Simulation summary

crystal & symmetry & system & theory & result \\
\hline
Co4SiGe3 & Cm & - & BEEF-vdW & DOS within ~0.4 eV of E$_{F}$ 0.727 states/eV per atom; mixing enthalpy with respect to C2/m CoGe and C2/m CoSi 22.09 meV/atom \\
Mg2Cd4ZnSe7 & R3m & - & r2SCAN & a-axis length 4.247 Å; cell parameter along the c axis 73.11 Å \\
ZnSnSb2 & I-42d & Li substituting for Zn, 1 in 8 & r2SCAN & a-axis length 6.298 Å; cell parameter along the c axis 12.73 Å; doped-site bond distance d$_{avg}$, averaged over the 4 nearest neighbours 2.645 Å; change in average atomic volume -0.081 % \\
TiNb$_{2}$Zn$_{6}$ & P6/mmm, #191 & (10$\bar{1}$0) surface, d$_{slab}$ = 12.6 Å & PBEsol & theoretical E$_{gap}$ 0.0 eV \\